First-principles data

Q: What does LDA (VWN) give for Ti3Mg2 [#166] (biaxially strained by -2.4% in the (0001) plane, cell otherwise fixed)?
A: The magnetization M is 0.28 μB/atom.

Q: What does DFT-LDA give for MnAl [#221]?
A: The magnetization M is 0.90 μB/atom.

Task: estimate the DFT-LDA result for TiV [Cmmm] (on the lattice of TiNb).
Answer: magnetization M 0.00 μB/atom

Q: What does rVV10 give for MnFeSe2 [#115] (lattice parameters set to MnFeS2 values) (remark: doubtful)?
A: The magnetization M is 0.25 μB/atom.

Task: estimate the PBEsol+SOC result for VS2 [#166].
Answer: magnetization M 0.15 μB/atom

Q: What does HISS give for D03 Fe3Ga [#225] (under an applied pressure of 2 GPa)?
A: The magnetization M is 2.23 μB/atom.

Q: What does WC give for Sr2NiO2F2 [#139]?
A: The magnetization M is 0.11 μB/atom.

Q: What does mBEEF give for PdNiBr6 [R-3] (remark: not the ground state)?
A: The magnetization M is 0.25 μB/atom.

Task: estimate the DFT-LDA result for TiPd5Si4 [#123] (lattice parameters set to TiRu5Si4 values).
Answer: magnetization M 0.00 μB/atom

Task: estimate the r2SCAN+D3(BJ) result for Ba2SrRuO6 [#87] (remark: not the ground state).
Answer: magnetization M 0.20 μB/atom

Task: estimate the DFT-LDA result for TiWS2Te2 [#187] (uniaxially strained by -1% along [11-20]).
Answer: magnetization M 0.02 μB/atom

Task: estimate the v2-sregTM result for CsVS2 [C2/c] (on the lattice of CsVSe2).
Answer: magnetization M 0.31 μB/atom

Q: What does HISS give for CrCoPd2 [#123] (remark: doubtful: it relaxed to a cell whose proportions differ from the given one's by over 8%)?
A: The magnetization M is 1.63 μB/atom.

Task: estimate the N12 result for Ag2CdVTe4 [#121] (uniaxially strained by -0.5% along [001]).
Answer: magnetization M 0.12 μB/atom

Task: estimate the HSE06 hybrid DFT result for VCr3SeS5 [#1] (remark: not the ground state).
Answer: magnetization M 1.10 μB/atom

In experiments on FeCo (Pm-3m), the saturation moment per atom is 2.5 μB (0 K).
Task: estimate the r2SCAN meta-GGA result for FeCo [#38] (remark: doubtful: it relaxed to a cell whose proportions differ from the given one's by over 8%).
Answer: magnetization M 2.30 μB/atom

As measured, unstrained Fe3Pt (Cu3Au (L1_2) type, ordered, Pm-3m) has a saturation moment per atom of 2.2 μB (extrapolated to 0 K, magnetization).
Task: estimate the HSE06 hybrid DFT result for L12 Fe3Pt [Pm-3m] (+2.4% biaxial strain in the (110) plane, other dimensions held).
Answer: magnetization M 2.45 μB/atom

Task: estimate the vdW-DF-C09 result for BaMnSO [#11] (lattice parameters set to BaCoSO values).
Answer: magnetization M 0.00 μB/atom

Task: estimate the r2SCAN meta-GGA result for TaPd2Ni [#123] (biaxially strained by -3.6% in the (001) plane, cell otherwise fixed).
Answer: magnetization M 0.19 μB/atom

Q: What does DFT (PBEsol) give for FeIr2Mg3 [#123] (remark: not the ground state)?
A: The magnetization M is 0.48 μB/atom.

Q: What does r2SCAN meta-GGA give for BaNi4O8 [#166]?
A: The magnetization M is 0.15 μB/atom.

Task: estimate the r2SCAN meta-GGA result for Mn2FeZn [#123] (remark: doubtful: the cell isn't fully relaxed).
Answer: magnetization M 2.30 μB/atom

Task: estimate the DFT (PBEsol) result for Fe2CoB2 [#10].
Answer: magnetization M 0.86 μB/atom

Task: estimate the DFT-LDA result for Ir2CoNi [#12] (uniaxial ε_[100] = +1.5%, ε_⊥ = 0).
Answer: magnetization M 0.54 μB/atom